Calculated properties

Q: What does r2SCAN+rVV10 give for In2V3Cl8 (P63/mmc)?
A: The shear modulus is 11 GPa and the E is 28 GPa.

Q: What does r2SCAN meta-GGA give for BaCu2O4 (Pnma)?
A: The shear modulus is 26 GPa and the E is 68 GPa.

Q: What does r2SCAN meta-GGA give for UNbC2 (R-3m)?
A: The shear modulus is 140 GPa and the E is 346 GPa.

Task: estimate the r2SCAN meta-GGA result for Ti3W (Fm-3m).
Answer: shear modulus 17 GPa and E 49 GPa

Task: estimate the r2SCAN meta-GGA result for Hf2SnO6 (Pbcn).
Answer: shear modulus 85 GPa and E 222 GPa

Q: What does r2SCAN+rVV10 give for MgF2 (magnesium fluoride) (Fd-3m)?
A: The shear modulus is 7 GPa and the E is 20 GPa.
Experimentally, MgF2 (P42/mnm) has a shear modulus of 54.7 GPa and a Young's modulus of 140 GPa (single crystal).

Q: What does r2SCAN meta-GGA give for Sr2HgTeO6 (P21/c)?
A: The shear modulus is 37 GPa and the E is 98 GPa.

Task: estimate the r2SCAN meta-GGA result for Ni2Te3 (R-3c).
Answer: shear modulus 30 GPa and E 80 GPa

Task: estimate the r2SCAN+rVV10 result for ThZnSbN (P4/nmm).
Answer: shear modulus 38 GPa and E 97 GPa

Q: What does r2SCAN meta-GGA give for KCdAs (P4/nmm)?
A: The shear modulus is 17 GPa and the E is 44 GPa.

Q: What does r2SCAN meta-GGA give for Lu5Ta2N5 (I4/mmm)?
A: The shear modulus is 125 GPa and the E is 305 GPa.

Q: What does r2SCAN+rVV10 give for L12 Cu3Ag (Pm-3m)?
A: The shear modulus is 50 GPa and the E is 136 GPa.

Task: estimate the r2SCAN meta-GGA result for YNi15Sb4 (P4/m).
Answer: shear modulus 72 GPa and E 190 GPa

Task: estimate the r2SCAN meta-GGA result for K2MgAu9 (Pmmm).
Answer: shear modulus 29 GPa and E 77 GPa

Task: estimate the r2SCAN+rVV10 result for AgMg3GaTe5 (C2221).
Answer: shear modulus 14 GPa and E 38 GPa

Task: estimate the r2SCAN meta-GGA result for AlB2-type zirconium diboride (P6/mmm).
Answer: shear modulus 239 GPa and E 540 GPa
In the lab, it shows a shear modulus of 221.2 GPa and a Young's modulus of 450 GPa (ceramic).